Calculated properties

Task: estimate the vdW-DF2 result for AlCu2Co (R3m).
Answer: magnetic moment 0.2 μB per atom

Task: estimate the DFT-PBEsol result for the (100) surface of FeNi5Ga2 (I4/mmm) (3.7 Å film).
Answer: magnetic moment 0.6 μB per atom

Task: estimate the hybrid DFT (HSE06) result for an ultrathin sheet of MnSeTe (P3m1) (1L).
Answer: magnetic moment 1.1 μB per atom

Q: What does DFT (r2SCAN) give for the HoNaS2(10-10) surface (R-3m) (slab thickness = 4.5 Å) (remark: not the ground state; doubtful: the cell isn't fully relaxed)?
A: The magnetic moment is 1.0 μB per atom.

Q: What does DFT-PBEsol give for a (111) surface slab of Mn3Sb (~9 Å thick)?
A: The magnetic moment is 1.6 μB per atom.

Task: estimate the PBEsol+SOC result for GdRbTe4 (P4/nbm).
Answer: magnetic moment 1.1 μB per atom

Q: What does DFT (r2SCAN) give for the Cu2AgNi(11-20) surface (R3m) (slab thickness = 6.6 Å)?
A: The magnetic moment is 0.2 μB per atom.

Task: estimate the DFT-PBEsol result for NiMnGe (Pnma).
Answer: magnetic moment 1.0 μB per atom